Within rev-vdW-DF2, atomic N adsorbed on bare Re(0001) (coverage 0.95 per nm²) (remark: the same calculation in r2SCAN+rVV10 missed its lab check) is found to have an adsorption energy (negative if bound) of -6.72 eV and an energy of adsorption from half an isolated N2 molecule of -1.57 eV. CoCp(CO)2 adsorbed on bare Pd(111) (coverage 0.95 per nm², intact) was studied in r2SCAN+rVV10 (remark: this method missed its lab check), where its adsorption energy (negative if bound) equals -2.98 eV. Within r2SCAN+rVV10//rev-vdW-DF2, Ru(CO)5/Ru(0001) (remark: the same calculation in rev-vdW-DF2 missed its lab check; a ligand is bound by another atom than usual; some starts fell apart, so it may be short-lived) is found to have an adsorption energy E_ads (negative = bound) of -5.32 eV and a formation energy ΔEf with respect to solid ruthenium and gaseous CH4, H2O and H2 of 6.41 eV. Within RPBE//rev-vdW-DF2, Si-terminated PtSi(011) (axes b < a < c) precovered with 5.7 F per nm² with one more adsorbed F atom (1.58 nm² cell) (remark: the same calculation in rev-vdW-DF2 missed its lab check on clean surfaces; the surface itself rearranges; the layer rearranges into a lower form than its reference) is found to have an adsorption energy E_ads (negative = bound) of -4.17 eV and a change in adsorption energy relative to the clean surface (positive = weaker binding) of 1.13 eV. adsorbed SiH2Cl2 on tetragonal WSi2(112) (Si termination, 12.9 O/nm² preadsorbed) (1.24 nm² cell) was studied in optB88-vdW//rev-vdW-DF2 (remark: the same calculation in rev-vdW-DF2 missed its lab check on clean surfaces; the surface itself rearranges; may include a further rebuilding of the surface), where its adsorption energy E_ads (negative = bound) equals -0.65 eV and its change in adsorption energy relative to the clean surface (positive = weaker binding) equals -0.19 eV. BH3 adsorbed on N(CH3)2-precovered Mo(321) with 3.6 N(CH3)2 per nm² (1.11 nm² cell) was studied in r2SCAN+rVV10//rev-vdW-DF2 (remark: the same calculation in rev-vdW-DF2 missed its lab check on clean surfaces), where its adsorption energy E_ads (negative = bound) equals -2.93 eV and its change in adsorption energy relative to the clean surface (positive = weaker binding) equals 0.19 eV. Al(iPr-amd)(CH3)2 adsorbed on Al/Cu-terminated η2-CuAl(001) (axes b < c < a) (iPr-amd: N,N'-diisopropylacetamidinate) was studied in RPBE//rev-vdW-DF2 (remark: the same calculation in rev-vdW-DF2 missed its lab check), where its adsorption energy E_ads (negative = bound) equals 1.12 eV and its formation energy ΔEf with respect to solid aluminum and gaseous CH4, NH3 and H2 equals 9.73 eV. AlCl3 adsorbed on Al/Sc-terminated Al3Sc(111) precovered with 2.5 (MeCp) per nm² (2.03 nm² cell) was studied in optB88-vdW//rev-vdW-DF2 (remark: the same calculation in rev-vdW-DF2 missed its lab check on clean surfaces; the surface itself rearranges; the layer rearranges into a higher form than its reference, and a lower one may exist; an adsorbed state may be short-lived; it may split as it lands; may include a further rebuilding of the surface), where its adsorption energy E_ads (negative = bound) equals -1.43 eV. atomic N adsorbed on GaAs(100)-(2×2), ending in As dimers with one H each (coverage 0.78 per nm²) was studied in RPBE-D3//r2SCAN+rVV10 (remark: not checked against measurements; at best metastable, as a reacted form is lower in r2SCAN+rVV10; a bond of the surface opens), where its adsorption energy (negative if bound) equals -3.81 eV and its energy of adsorption from half an isolated N2 molecule equals 1.25 eV. Rh(acac)(cod) adsorbed on Rh(111) precovered with 5.7 CO per nm² (1.57 nm² cell, acac: acetylacetonate, cod: 1,5-cyclooctadiene) was studied in optB88-vdW//rev-vdW-DF2 (remark: the same calculation in rev-vdW-DF2 missed its lab check on clean surfaces), where its adsorption energy E_ads (negative = bound) equals -3.13 eV and its change in adsorption energy relative to the clean surface (positive = weaker binding) equals -0.39 eV. SiH3CH3* on Si-terminated NiSi2(111) precovered by PF3* at 1.7 nm⁻² (1.15 nm² cell) was studied in r2SCAN+rVV10//rev-vdW-DF2 (remark: the same calculation in rev-vdW-DF2 missed its lab check on clean surfaces), where its adsorption energy E_ads (negative = bound) equals -0.31 eV and its change in adsorption energy relative to the clean surface (positive = weaker binding) equals -0.04 eV. octafluorocyclobutane adsorbed on bare wurtzite ZnO(10-10) (coverage 0.75 per nm², intact) was studied in HSE06-D3//r2SCAN+rVV10 (remark: not checked against measurements), where its adsorption energy (negative if bound) equals -0.44 eV. Within rev-vdW-DF2, Si2Cl6 adsorbed on silicon-terminated C54-TiSi2(111) after deposition of 8.8 at./nm² of silicon (1.36 nm² cell) (remark: this method missed its lab check on clean surfaces) is found to have an adsorption energy E_ads (negative = bound) of -0.55 eV and a change in adsorption energy relative to the clean surface (positive = weaker binding) of -0.06 eV. Within HSE06-D3//r2SCAN+rVV10, OH/InAs(110), clean surface (coverage 0.64 per nm², intact) (remark: the same calculation in r2SCAN+rVV10 missed its lab check) is found to have an adsorption energy (negative if bound) of -2.03 eV. TaI5* on Si-terminated TaSi2(10-12) precovered by N(CH3)2* at 3.9 nm⁻² (1.53 nm² cell) was studied in optB88-vdW//rev-vdW-DF2 (remark: the same calculation in rev-vdW-DF2 missed its lab check on clean surfaces; an adsorbed state may be short-lived; it may split as it lands), where its adsorption energy E_ads (negative = bound) equals -1.11 eV. SiH3N(CH3)2 adsorbed on Ni/Si-terminated NiSi(111) precovered with 1.9 acac per nm² (1.54 nm² cell, acac: acetylacetonate) was studied in optB88-vdW//rev-vdW-DF2 (remark: the same calculation in rev-vdW-DF2 missed its lab check on clean surfaces; an adsorbed state may be short-lived), where its adsorption energy E_ads (negative = bound) equals -0.63 eV.